Simulation summary

formula	symmetry	system	theory	result
C15H17NO2	P2_1, no. 4	-	r2SCAN+rVV10	d_NN(C–H) 1.08 angstrom; d_NN(C–O) 1.22 angstrom; nearest-neighbour spacing d(C–C) 1.33 angstrom; d_NN(C–N) 1.37 angstrom
Fr5AgO2Te	P4/mmm, no. 123	-	r2SCAN+rVV10	volume 40.3 Å³ per atom
SrMoO3(SeO3)	P-1, no. 2	-	r2SCAN	elastic constant C44 30.2 GPa; elastic constant C55 21.6 GPa; elastic constant C66 31.1 GPa; elastic constant C14 0.2 GPa; elastic constant C15 2.0 GPa; elastic constant C16 -5.5 GPa
intermetallic ScHfZrRh	P4mm, no. 99	-	r2SCAN	volume 20.1 Å³ per atom
barium ruthenium oxide BaRu2O6	Pbam, no. 55	-	r2SCAN	zz component of the Ba electric-field-gradient tensor in its principal axis system 10.9 ×10²¹ V/m²; asymmetry parameter η of the Ba EFG tensor 0.17; magnitude of C_Q(Ba) 62.2 MHz; highest nuclear quadrupole resonance frequency of barium 31.2 MHz; zz component of the Ru electric-field-gradient tensor in its principal axis system 2.51 ×10²¹ V/m²; asymmetry parameter η of the Ru EFG tensor 0.74
La6SbAs2Te3	C2/m, no. 12	-	r2SCAN+rVV10	mean atoms-in-molecules (AIM) charge on La 1.57 e; mean atoms-in-molecules (AIM) charge on Sb -1.68 e; mean atoms-in-molecules (AIM) charge on As -1.83 e; mean atoms-in-molecules (AIM) charge on Te -1.37 e
lanthanum ruthenium silicide La2Ru3Si5	Ibam, no. 72	-	r2SCAN	⟨ε_2^inter⟩ (800–2500 nm) 29
Bi2CoSbO8	Cmmm, no. 65	121Sb Mössbauer effect	r2SCAN	chemical isomer shift of antimony with respect to InSb 7.06 mm/s; signed quadrupole coupling constant (QCC) of Sb 2.77 mm/s; zz component of the Sb electric-field-gradient tensor in its principal axis system -6.32 ×10²¹ V/m²; asymmetry parameter η of the Sb EFG tensor 0.23
C22H26O6S	Amm2, no. 38	-	r2SCAN+rVV10	zz component of the S electric-field-gradient tensor in its principal axis system -0.86 ×10²¹ V/m²; asymmetry parameter η of the S EFG tensor 0.85; magnitude of C_Q(S) 1.45 MHz; highest nuclear quadrupole resonance frequency of sulfur 0.806 MHz
magnesium platinum oxide MgPt3O8	R-3m, no. 166	-	r2SCAN+rVV10	d_NN(Pt–O) 1.97 angstrom; d_NN(Mg–O) 2.10 angstrom
RbC4O3SF9	P2_1/c, no. 14	-	r2SCAN+rVV10	sulfur 3p occupation number per atom 1.6; band center ε_3p − E_VBM of occupied S states -6.16 eV; fluorine 2p occupation number per atom 5.2; band center ε_2p − E_VBM of occupied F states -5.46 eV
HfPdAu	C2/m	-	r2SCAN	plasma energy 4.55 eV; Fermi velocity v_F (rms) 6.75 ×10⁵ m/s; ρ·λ 16.5 ×10⁻¹⁶ Ω m²; ω_p,min 4.23 eV; ω_p,max 4.74 eV; ρλ along the most favorable axis 15.6 ×10⁻¹⁶ Ω m²
NiCo2Ti3(PO4)6	R3, no. 146	-	r2SCAN+U	calculated band gap 2.70 eV
sodium lithium actinium arsenide NaLi2AcAs2	P-3m1, no. 164	-	r2SCAN	magnitude of C_Q(As) 7.59 MHz; highest nuclear quadrupole resonance frequency of arsenic 3.79 MHz
intermetallic Er2Pd2Pb	P4/mbm, no. 127	-	r2SCAN	rigidity modulus 32.6 GPa; E 87.6 GPa; Poisson's ratio 0.35; ρ_calc 11.6 g cm⁻³; inverse volume compressibility 94.4 GPa; universal anisotropic index 0.06
intermetallic Ba3Au2In	P4/mmm, no. 123	-	r2SCAN	reflectivity at 450 nm 44 %; reflectivity at 550 nm 48 %; reflectivity at 633 nm 53 %; reflectivity at 650 nm 54 %